First-principles data

When an In atom (bonded to 6 O; 3.09 Å from the defect) at interstitial H (charge +1; as a hydroxyl; nearest metals Ga at 2.5 Å, Zn at 2.5 Å, Zn at 2.9 Å, In at 3.1 Å and In at 3.4 Å) in InGaZnO<sub>4</sub> (amorphous, low density, 5.24 g/cm³) is calculated with r2SCAN meta-GGA (remark: not checked against measurements; a learned potential made the glass; without the cell's charged background, about 0.2 eV higher per unit of positive charge; with the core hole its sign may differ), the In 1s XPS binding energy shift (initial-state approximation) referenced to the mean of all In sites in the defect-free film is -0.23 eV and the In 1s binding energy shift without final-state effects, relative to the same atom in the absence of the defect is 0.35 eV.